According to DFT-r2SCAN, a (12$\bar{2}$)-oriented Na$_3$CdSbO$_5$ surface (P$\bar{1}$) has a specific surface energy of 0.73 J/m². At the DFT-r2SCAN level, a (411)-oriented VPt$_8$ surface (I4/mmm) shows a specific surface energy of 1.95 J/m². At the r2SCAN+rVV10 level, the (310) surface of La3PbC (Pm-3m) shows a specific surface energy of 1.05 J/m². According to DFT-r2SCAN, a (100)-oriented LuSc$_3$As$_4$ surface (Pm$\bar{3}$m) has a specific surface energy of 0.74 J/m². According to DFT-r2SCAN, a (01$\bar{1}$5)-oriented β-tellurium(VI) oxide surface has a specific surface energy of 1.56 J/m². At the r2SCAN+rVV10 level, a (10$\bar{1}$1)-oriented ThZr$_2$ surface (P6/mmm) shows a specific surface energy of 1.69 J/m². At the r2SCAN+U level, a (31$\bar{1}$)-oriented CuAl$_3$O$_6$ surface (C2) shows a specific surface energy of 1.67 J/m². According to DFT-r2SCAN, a (130)-oriented Ti$_5$NbN$_4$ surface (Pmmm) has a specific surface energy of 1.79 J/m². According to DFT-r2SCAN, the (001) surface of La3CuO (Cmcm) has a specific surface energy of 0.76 J/m². According to DFT-r2SCAN, a (103)-oriented ReGaSi surface (P4/nmm) has a specific surface energy of 2.15 J/m². According to DFT-r2SCAN, a ($\bar{2}$11)-oriented Na$_3$Ge$_3$TaSi$_2$O$_{14}$ surface (P1) has a specific surface energy of 1.03 J/m². At the DFT-r2SCAN level, the (211) surface of Ni3CuAl4 (Im-3m) (no spin) shows a specific surface energy of 1.88 J/m². According to r2SCAN+rVV10, a (301)-oriented CuInI$_2$ surface (I$\bar{4}$2d) (remark: perhaps lowered by a distortion) has a specific surface energy of 0.22 J/m². At the DFT-r2SCAN level, the (001) surface of FeRhPt4 (P2/m) shows a specific surface energy of 1.25 J/m². According to DFT-r2SCAN, a (111)-oriented NiPtSi$_2$ surface (Pmc2$_1$) (spin-unpolarized) has a specific surface energy of 1.60 J/m². At the DFT-r2SCAN level, a (11$\bar{2}$2)-oriented Ni$_5$BeGe$_3$ surface (P6$_3$/mcm) (spin-unpolarized) shows a specific surface energy of 1.18 J/m². According to DFT-r2SCAN, a (011)-oriented Zn$_3$Sn(CN$_2$)$_4$ surface (C2) has a specific surface energy of 0.03 J/m². At the DFT-r2SCAN level, a (10$\bar{1}$1)-oriented KSnP surface (P6$_3$mc) (remark: may be polar) shows a specific surface energy of 0.57 J/m². According to DFT-r2SCAN, a (310)-oriented Mn$_4$ScN$_5$ surface (I4/m) has a specific surface energy of 0.99 J/m². According to DFT-r2SCAN, the (11$\bar{2}$0) surface of CaCO$_3$ (calcium carbonate) (R3m) has a specific surface energy of 0.50 J/m². Experimentally, CaCO3 (R-3c) has a surface energy of 0.23 J/m² (single crystal, solid-vapour). According to DFT-r2SCAN, a (041)-oriented ScPtGa$_2$ surface (Cmcm) has a specific surface energy of 1.47 J/m². At the DFT-r2SCAN level, a (221)-oriented L12 Ni$_3$Ge surface shows a specific surface energy of 2.04 J/m². According to r2SCAN+rVV10, a (11$\bar{2}$0)-oriented InSCl surface (R3m) has a specific surface energy of 0.48 J/m². At the DFT-r2SCAN level, the (0001) surface of rhombohedral BiAlO3 (R3c) shows a specific surface energy of 1.14 J/m². At the DFT-r2SCAN level, a (11$\bar{2}$1)-oriented LiCu$_3$AlSbO$_6$ surface (P312) (remark: may be polar) shows a specific surface energy of 1.24 J/m². According to DFT-r2SCAN, a (211)-oriented B2 LuIr surface has a specific surface energy of 1.99 J/m². At the DFT-r2SCAN level, a (001)-oriented Cs$_{13}$NaMgGe$_{16}$ surface (P2$_1$/c) (remark: perhaps lowered by a distortion) shows a specific surface energy of 0.23 J/m². According to r2SCAN+rVV10, a (101)-oriented TlAgZnGeS$_4$ surface (I$\bar{4}$) has a specific surface energy of 0.35 J/m². According to DFT-PBEsol, a (0001)-oriented Pd$_8$InB surface (P3m1) has a specific surface energy of 1.43 J/m². At the DFT-r2SCAN level, a (001)-oriented SrAl$_2$ThO$_6$ surface (P4/mmm) shows a specific surface energy of 1.37 J/m². At the r2SCAN+rVV10 level, a (102)-oriented Li$_{12}$InAl$_3$Sb$_8$ surface (P$\bar{4}$) shows a specific surface energy of 0.61 J/m². At the DFT-r2SCAN level, a (201)-oriented Zn$_8$Ga$_4$TaSb$_3$N$_{16}$ surface (P$\bar{4}$) (remark: may be polar) shows a specific surface energy of 1.85 J/m².